First-principles data

Ti2GeN (R-3m) was studied in r²SCAN, where its Ti-3d N(E_F) per eV per Ti atom equals 0.90, its Ge-4s N(E_F) per eV per Ge atom equals 0.034, its Ge-4p N(E_F) per eV per Ge atom equals 0.24 and its N-2p N(E_F) per eV per N atom equals 0.050.
MgNb2V2O8 (C2) was studied in r²SCAN+U, where its convex hull distance ΔE_hull equals 72 meV/atom and its ρ_calc equals 4.38 g/cm³.
RaY2Si2O7F2 (P-1) was studied in r²SCAN, where its electron occupation of the 4d subshell per yttrium atom equals 1.1, its normalized first moment of the occupied Y 4d projected density of states about the VBM equals -3.09 eV, its electron occupation of the 3p subshell per silicon atom equals 0.9, its normalized first moment of the occupied Si 3p projected density of states about the VBM equals -3.97 eV, its electron occupation of the 2p subshell per oxygen atom equals 5.1 and its normalized first moment of the occupied O 2p projected density of states about the VBM equals -2.34 eV.
Ca3Ni4As4 (Immm) was studied in r²SCAN, where its electron occupation of the 3d subshell per nickel atom equals 9.0, its occupied Ni 3d band center relative to the Fermi level equals -1.83 eV, its electron occupation of the 4s subshell per arsenic atom equals 1.7, its occupied As 4s band center relative to the Fermi level equals -11.62 eV, its electron occupation of the 4p subshell per arsenic atom equals 4.2 and its occupied As 4p band center relative to the Fermi level equals -3.71 eV.
Within r²SCAN, Ti3BiH (Pm-3m) is found to have an Im ε_inter at ħω = 3 eV of 8.0 and an Im ε_inter at ħω = 5 eV of 9.1.
Mg3Rh2ZnIn3 (P-62m) was studied in r²SCAN, where its Im ε_inter at ħω = 0.5 eV equals 103, its Im ε_inter at ħω = 0.75 eV equals 62, its Im ε_inter at ħω = 1 eV equals 41, its Im ε_inter at ħω = 1.25 eV equals 34, its Im ε_inter at ħω = 1.5 eV equals 22 and its Im ε_inter at ħω = 2 eV equals 15.
Mn2RhI6 (C2/m) was studied in r²SCAN+U+rVV10 shifted to the HSE06 gap, where its refractive index at 589 nm at 7° to the c axis equals 2.58, its refractive index along the b axis at 589 nm equals 2.71 and its principal refractive index at 589 nm (axis close to the bc-plane normal) equals 2.81.
Within r²SCAN, Cu2CdSiS4 (I-42m) is found to have a r2SCAN E_g w/o SOC of 1.40 eV. Experiment gives Cu2CdSiS4 (wurtz-stannite, Pmn21) a band gap of 2.45 eV (300 K, indirect).
Rb3NaTh2S6 (C2/m) was studied in r²SCAN+rVV10 shifted to the HSE06 gap, where its refractive index along c* at a wavelength of 589 nm equals 2.13, its refractive index along the b axis at 589 nm equals 2.22 and its a-axis refractive index at 589 nm equals 2.22.
Within r²SCAN, YScAg6 (C2/m) is found to have a plasma frequency ω_p of 4.64 eV, a square root of the mean-square Fermi velocity of 5.86 ×10⁵ m/s, a figure of merit ρ_0λ of 14.4 ×10⁻¹⁶ Ω m², a minimum plasma frequency of 3.64 eV, a highest plasma frequency ω_p in any direction of 5.14 eV and a resistivity × MFP along the best axis of 12.0 ×10⁻¹⁶ Ω m².
HgCd2Se2S (Cmc21) was studied in r²SCAN+rVV10, where its hole effective mass along the b axis equals 0.86 m_0, its m_h* (∥ a) equals 1.1 m_0 and its hole effective mass along c equals 1.3 m_0.
Sc3Ru2PdGa3 (P-62m) was studied in r²SCAN, where its bulk modulus B equals 129 GPa.